First-principles data

LAK on r²SCAN geometries run on amorphous In-Ga oxide (In:Ga = 1:5), O atom (bonded to 3 Ga at 1.86 to 1.89 Å), defect-free, quenched sample 5 (remark: such values missed their lab check; a learned potential made the glass) finished: quadrupole coupling C_Q of ¹⁷O = 5.15 MHz
LAK on r²SCAN geometries run on non-crystalline Ga-Zn oxide of metal composition Ga:Zn = 2:1, O atom (bonded to 3 Ga at 1.88 to 1.93 Å), no defects, quench #5 (remark: such values missed their lab check; a learned potential made the glass) finished: quadrupole coupling C_Q of ¹⁷O = 5.84 MHz
HSE06 on r²SCAN geometries run on non-crystalline Ga-Zn oxide of metal composition Ga:Zn = 1:1, O atom (of a hydroxyl; neighbours Ga at 1.83 Å (which has 4 O), Ga at 1.92 Å (5 O); H at 1.013 Å; 1.01 Å from the defect) at interstitial H (charge +1; as a hydroxyl; nearest metals Zn at 2.5 Å, Ga at 2.5 Å, Ga at 2.5 Å, Ga at 2.6 Å and Zn at 2.8 Å) (remark: such values missed their lab check; a learned potential made the glass; includes a lasting rearrangement of the glass) finished: quadrupole coupling C_Q of ¹⁷O = 7.56 MHz, field-gradient asymmetry η = 0.33
LAK on r²SCAN geometries run on amorphous mixed oxide of indium, gallium and zinc in the atomic proportions 1:4:1, O atom (bonded to 2 In, 1 Ga and 1 Zn at 1.96 to 2.23 Å), no defects, quench #8 (remark: such values missed their lab check; a learned potential made the glass) finished: quadrupole coupling C_Q of ¹⁷O = 1.82 MHz
LAK on r²SCAN geometries run on amorphous Ga-Zn oxide (Ga:Zn = 5:1), O atom (bonded to 2 Ga and 1 Zn; 2.86 Å from the defect) at an O vacancy with one H 2.1 Å away (charge -1; as H on metal; the missing O was bonded to 3 Ga; the metals nearest to the vacant site are Ga at 1.5 Å, Ga at 1.6 Å, Ga at 2.1 Å, Ga at 3.2 Å and Zn at 3.3 Å) (remark: such values missed their lab check; a learned potential made the glass; metals trap two of the electrons) finished: quadrupole coupling C_Q of ¹⁷O = 5.70 MHz
r2SCAN meta-GGA run on non-crystalline In-Ga oxide of metal composition In:Ga = 1:2, O atom (bonded to 2 In and 1 Ga; 2.88 Å from the defect) at an O vacancy holding one H (charge +1; as H on metal; the missing O was bonded to 1 In and 2 Ga; nearest metals Ga at 1.9 Å, In at 2.2 Å, Ga at 2.3 Å, Ga at 3.1 Å and Ga at 3.7 Å) (remark: such values missed their lab check; a learned potential made the glass) finished: quadrupole coupling C_Q of ¹⁷O = 6.02 MHz, field-gradient asymmetry η = 0.23
r2SCAN meta-GGA run on amorphous Ga-Zn oxide (Ga:Zn = 1:5), O atom (bonded to 1 Ga and 3 Zn; 2.94 Å from the defect) at an O vacancy (charge +2; the missing O was bonded to 1 Ga and 3 Zn; nearest metals Zn at 2.2 Å, Zn at 2.4 Å, Zn at 2.8 Å, Ga at 2.9 Å and Ga at 3.1 Å) (remark: such values missed their lab check; a learned potential made the glass; includes a lasting rearrangement of the glass) finished: quadrupole coupling C_Q of ¹⁷O = 2.08 MHz, field-gradient asymmetry η = 0.71
LAK on r²SCAN geometries run on amorphous InGaZnO4 of low density (5.24 g/cm³), O atom (bonded to 1 In, 1 Ga and 2 Zn; to 1 In, 1 Ga and 1 Zn without the defect; 3.69 Å from the defect) at interstitial H (charge +1; as a hydroxyl; nearest metals Ga at 2.4 Å, Ga at 2.6 Å, In at 2.8 Å, In at 3.1 Å and Zn at 3.3 Å) (remark: such values missed their lab check; a learned potential made the glass; includes a lasting rearrangement of the glass) finished: quadrupole coupling C_Q of ¹⁷O = 2.95 MHz
LAK on r²SCAN geometries run on amorphous In-Ga-Zn oxide (In:Ga:Zn = 1:2:1), O atom (bonded to 2 Ga and 1 Zn; 2.68 Å from the defect) at an O vacancy (charge 0; the missing O was bonded to 1 In and 2 Ga; nearest metals Ga at 1.6 Å, Ga at 1.6 Å, In at 2.9 Å, Ga at 3.1 Å and Zn at 3.1 Å) (remark: such values missed their lab check; a learned potential made the glass) finished: quadrupole coupling C_Q of ¹⁷O = 3.60 MHz
HSE06 on r²SCAN geometries run on amorphous mixed oxide of indium, gallium and zinc in the atomic proportions 1:3:6, O atom (bonded to 2 Ga and 1 Zn; 3.02 Å from the defect) at interstitial H (charge +1; as a hydroxyl; nearest metals Zn at 2.4 Å, Zn at 2.4 Å, Zn at 2.6 Å, Ga at 2.8 Å and Zn at 2.8 Å) (remark: such values missed their lab check; a learned potential made the glass; includes a lasting rearrangement of the glass) finished: quadrupole coupling C_Q of ¹⁷O = 5.82 MHz
HSE06 on r²SCAN geometries run on amorphous mixed oxide of indium, gallium and zinc in the atomic proportions 2:3:1, O atom (bonded to 2 In and 2 Ga; to 1 In and 2 Ga without the defect; 3.42 Å from the defect) at an O vacancy (charge 0; the missing O was bonded to 2 Ga and 1 Zn; nearest metals Ga at 0.9 Å, Ga at 2.0 Å, Zn at 2.2 Å, Zn at 2.9 Å and Ga at 3.2 Å) (remark: such values missed their lab check; a learned potential made the glass; includes a lasting rearrangement of the glass; the sign means little, as η is near 1) finished: quadrupole coupling C_Q of ¹⁷O = -2.43 MHz
LAK on r²SCAN geometries run on non-crystalline In-Zn oxide of metal composition In:Zn = 5:1, O atom (bonded to 3 In and 1 Zn; 3.52 Å from the defect) at an O vacancy (charge +2; the missing O was bonded to 3 In and 1 Zn; nearest metals Zn at 2.1 Å, In at 2.4 Å, In at 2.5 Å, In at 2.6 Å and In at 3.1 Å) (remark: such values missed their lab check; a learned potential made the glass) finished: quadrupole coupling C_Q of ¹⁷O = 1.39 MHz
LAK on r²SCAN geometries run on non-crystalline In-Ga oxide of metal composition In:Ga = 2:1, O atom (bonded to 2 In and 2 Ga at 1.88 to 2.45 Å), no defects, quench #7 (remark: such values missed their lab check; a learned potential made the glass) finished: quadrupole coupling C_Q of ¹⁷O = -2.01 MHz
r²SCAN with semicore states run on non-crystalline In-Zn oxide of metal composition In:Zn = 1:5, O atom (bonded to 4 Zn at 1.93 to 2.03 Å), no defects, quench #3 (remark: such values missed their lab check; a learned potential made the glass) finished: quadrupole coupling C_Q of ¹⁷O = 2.98 MHz
HSE06 on r²SCAN geometries run on amorphous Ga-Zn oxide (Ga:Zn = 1:2), O atom (of a hydroxyl; neighbours Zn at 2.00 Å (which has 4 O), Zn at 2.06 Å (4 O), Ga at 2.12 Å (3 O); H at 0.996 Å; 1.0 Å from the defect) at interstitial H (charge -1; as a hydroxyl; nearest metals Zn at 2.5 Å, Ga at 2.5 Å, Zn at 2.6 Å, Ga at 2.7 Å and Zn at 2.8 Å) (remark: such values missed their lab check; a learned potential made the glass; it may ionize in a larger cell; metals trap two of the electrons, and in HSE06 such forms are almost never as stable as charge +1) finished: quadrupole coupling C_Q of ¹⁷O = -4.04 MHz, field-gradient asymmetry η = 0.38
LAK on r²SCAN geometries run on amorphous mixed oxide of indium, gallium and zinc in the atomic proportions 2:1:3, O atom (bonded to 1 In, 1 Ga and 2 Zn; 3.89 Å from the defect) at an O vacancy holding two H (charge 0; as two H on metals; the missing O was bonded to 3 In and 1 Zn; nearest metals In at 2.0 Å, Zn at 2.3 Å, In at 2.5 Å, In at 2.5 Å and Zn at 2.6 Å) (remark: such values missed their lab check; a learned potential made the glass) finished: quadrupole coupling C_Q of ¹⁷O = 2.37 MHz